Calculated properties

With r²SCAN, we obtain for Zr6RuTe2 in #189 a mean interband ε″ (800–2500 nm) of 38. With r²SCAN, we obtain for YScP2 in #166 a mean interband ε″ (800–2500 nm) of 7.0. Calculations on RhZn3 in I4/mmm with r²SCAN yield a mean interband ε″ (800–2500 nm) of 27. Calculations on Y3Cu4Ge2Si2 in #71 with r²SCAN yield a mean interband ε″ (800–2500 nm) of 18. Calculations on Zr2RuGa3 in P63/mmc with r²SCAN yield a mean interband ε″ (800–2500 nm) of 34. Calculations on Pd9In2Te in P4/mmm with r²SCAN yield a mean interband ε″ (800–2500 nm) of 47. With r²SCAN, we obtain for Zr2NbAl in #63 a mean interband ε″ (800–2500 nm) of 47. With r²SCAN, we obtain for YPd2Au6 in C2/m a mean interband ε″ (800–2500 nm) of 35. Calculations on YZr3N4 in #221 with r²SCAN yield a mean interband ε″ (800–2500 nm) of 4.2. With r²SCAN, we obtain for Y2Pd4P3 in I-4m2 a mean interband ε″ (800–2500 nm) of 24. With r²SCAN, we obtain for ordered Zr0.5Ti0.5B2 in #191 a mean interband ε″ (800–2500 nm) of 34. With r²SCAN, we obtain for RuZnGe4 in #140 a mean interband ε″ (800–2500 nm) of 21. With r²SCAN, we obtain for Y5Ru2Bi in #140 a mean interband ε″ (800–2500 nm) of 34. Calculations on Hf3In3Al2 in #189 with r²SCAN yield a mean interband ε″ (800–2500 nm) of 32. Calculations on MgNiGe3 in Cmmm with r²SCAN yield a mean interband ε″ (800–2500 nm) of 33. Calculations on Ag3Au3In2 in #47 with r²SCAN yield a mean interband ε″ (800–2500 nm) of 27. With r²SCAN, we obtain for LaPd2GeP in #107 a mean interband ε″ (800–2500 nm) of 20. Calculations on MgZr2Ge2 in P4/mbm with r²SCAN yield a mean interband ε″ (800–2500 nm) of 30. With r²SCAN, we obtain for Ta4VRu3 in #47 a mean interband ε″ (800–2500 nm) of 43. Calculations on YbRuRhGe2 in #119 with r²SCAN yield a mean interband ε″ (800–2500 nm) of 26. With r²SCAN, we obtain for GdMnSi in #129 a mean interband ε″ (800–2500 nm) of 23. Calculations on Mg3Zn4Ga2 in #12 with r²SCAN yield a mean interband ε″ (800–2500 nm) of 46. Calculations on La3Ni8In in #160 with r²SCAN yield a mean interband ε″ (800–2500 nm) of 44. With r²SCAN, we obtain for YZrSi in P4/nmm a mean interband ε″ (800–2500 nm) of 24. With r²SCAN, we obtain for Ba2Au6GaGe in Immm a mean interband ε″ (800–2500 nm) of 29. Calculations on Sr3Zn2Si4 in C2/m with r²SCAN yield a mean interband ε″ (800–2500 nm) of 14. Calculations on Ca2Pd6Sn in #164 with r²SCAN yield a mean interband ε″ (800–2500 nm) of 33. With r²SCAN, we obtain for BaZn2GeSi in #107 a mean interband ε″ (800–2500 nm) of 14. Calculations on NbNiRh in #38 with r²SCAN yield a mean interband ε″ (800–2500 nm) of 50. With r²SCAN, we obtain for Zr6AgSb2 in #189 a mean interband ε″ (800–2500 nm) of 31. Calculations on CaNiRhAs2 in #119 with r²SCAN yield a mean interband ε″ (800–2500 nm) of 25. Calculations on Pt2Au2Zn3 in #12 with r²SCAN yield a mean interband ε″ (800–2500 nm) of 27.